Computed values

## monoclinic Pd7Cu5 (space group #12)
HSE12s results
calculated energy gap: 0.00 eV